Calculated properties

GW (G₀W₀@r2SCAN) gives Hf₂ZrSe₄S₂ [Cm] a computed E_gap of 1.4 eV.
DD-RSH-CAM predicts that Na₂PbI₄ [Cmmm] (under biaxial strain of -2.4% in the (001) plane) has a computed E_gap of 4.2 eV.
r2SCAN+rVV10 predicts that Hf₂V₂N₃ [I4/mmm] has a computed E_gap of 0.0 eV.
rev-vdW-DF2 predicts that Cd₃Pd₃Zn₂ [Immm] has a computed E_gap of 0.0 eV.
HISS+SOC predicts that PoTeSe₄ [P2/m] has a computed E_gap of 0.2 eV.
HSE06 hybrid DFT predicts that TeOBr₂I₂ [C2/m] (lattice fixed to that of WOBr₂I₂) has a computed E_gap of 0.0 eV.
TPSSh predicts that GaAl₅SbAs₅ [P3m1] (under biaxial strain of -1.5% in the (0001) plane) has a computed E_gap of 1.0 eV.
DFT-LDA predicts that MoAs [Cmcm] has a computed E_gap of 0.0 eV.
LC-ωPBE+SOC predicts that PtCl₃I [C2/m] (+2.4% biaxial strain in (001), no Poisson relaxation) has a computed E_gap of 5.9 eV.
SCAN predicts that Mg2YSi2 [P4/mmm] (-0.8% biaxial strain in the (001) plane) has a computed E_gap of 0.0 eV.
HSE06 hybrid DFT gives Zn₆S₃Se₂Te [P4̄m2] a computed E_gap of 2.0 eV.
HSE06 hybrid DFT predicts that RuPdNi2Si2 [P4mm] has a computed E_gap of 0.0 eV.
PBEsol+D3 predicts that InAl₃P₃As [Amm2] (external pressure of 1 GPa) has a computed E_gap of 0.8 eV.
DFT (PBEsol) gives La6InSn3 [Pmm2] a computed E_gap of 0.0 eV.
DFT-LDA gives CsSnGaF₆ [P1] (under uniaxial strain of -2.4% in the [001] direction) a computed E_gap of 4.4 eV.
HSE06 hybrid DFT gives GaAl₅As₆ [C222] (lattice fixed to that of GaAl₅P₆) a computed E_gap of 1.9 eV.